Calculated properties

Within DFT (PBEsol), the band of the Si-Si stretch of SiH2 bonded to two Si (mixed with the motion of the slab's own bonds; the lower in wavenumber of 2 such; one mode per cell) at the reacting site after the step SiH2(g) → SiH2* (at the two atoms of one dimer (bare Si and bare Si)) on clean 2×1-reconstructed Si(001) surface (2.4 nm² cell) (remark: the product may have lower forms) is found to have a mean length of the stretching bonds of 2.329 Å.

The band of the O-H stretch of weakly hydrogen-bonded OH bonded to Si (the higher in wavenumber of 2 such; one mode per cell) at the reacting site before the step Hf-O-H* + HfCl4 → Hf-O-HfCl3* + HCl (earlier: HfCl4 binds at O-H and loses Cl as HCl, then H2O replaces the grafted group's Cl with OH, releasing HCl (three times)) on α-cristobalite SiO2(101) with 4.9 single silanols per nm² (1.6 nm² cell) was studied in r2SCAN+rVV10, where its mean length of the stretching bonds equals 0.966 Å, its Cartesian force constant between the bond's two atoms (along the bond) equals 48.3 eV/Å² and its hydrogen-bond length from H to O equals 2.46 Å.